formula & symmetry & case & functional & remark & result \\
\hline
RbBiS₂ & R3̄m & - & DFT (PBE) & - & energy of formation -0.79 eV per atom \\
SnSiC2 & P-6m2 & - & DFT-LDA & - & volume 16.2 Å³ per atom \\
In₂Ga₃TlSb₆ & Pmm2 & - & PET-OMat-S (machine-learned potential) & - & volume 33.6 Å³ per atom \\
Cu₂NF & P4̄m2 & - & DFT (PBEsol) & - & density of states within about 0.2 eV of the Fermi level 0.336 states/eV per atom; mean Fermi velocity 3.435 10⁵ m/s \\
In2GaTe2Se & Immm & +1.5% uniaxial strain along [010] & r2SCAN meta-GGA & - & volume 27.3 Å³ per atom \\
MnO₂ & P4₂nm & -1.5% (001) biaxial strain & PET-OMat-S (machine-learned potential) & - & energy relative to the unstrained cell 4.726 meV/atom; mean in-plane stress, positive in tension -5.324 GPa \\
ZnWO₄ & P2/c & +1% (001) biaxial strain & DFT-LDA & - & calculated smallest direct gap 2.777 eV \\
AuAgCd₂ & Fm3̄m & - & MACE-MPA-0 (machine-learned potential) & - & lowest optical phonon at the zone centre (negative if imaginary) 74.28 cm⁻¹ \\
beta-GaS & P6₃/mmc & +4.5% (0001) biaxial strain & PBE+D3 & - & lowest optical phonon at the zone centre (negative if imaginary) 23.95 cm⁻¹ \\
PbSbO₃ & Fm3̄m & - & DFT (PBE) & doubtful: it includes the strain energy of another functional's geometry & energy of formation -1.11 eV per atom \\
LuAl₃O₆ & R3 & +0.8% [11̄00] uniaxial strain & DFT (PBE) & - & mean transverse strain -0.234 % \\
ScTiCo₄ & F4̄3m & lattice fixed to that of ScZrCo₄ & WC & - & density of states within about 0.2 eV of the Fermi level 1.333 states/eV per atom; spin polarisation near the Fermi level -32.00 %; largest spin moment on one atom 0.779 μB \\